InGaZnO4 quenched into the amorphous state at 3 K ps⁻¹, O atom (bonded to 2 In and 1 Ga; 3.28 Å from the defect) at an O vacancy holding one H (charge -1; as H on metal; the missing O was bonded to 3 In; nearest metals In at 1.9 Å, In at 1.9 Å, In at 2.0 Å, Zn at 2.9 Å and Ga at 3.5 Å) by LAK on r²SCAN geometries (remark: such values missed their lab check; a learned potential made the glass; metals trap two of the electrons, and in HSE06 such forms are almost never as stable as charge +1; includes a lasting rearrangement of the glass) → ¹⁷O quadrupole coupling constant (C_Q) 4.96 MHz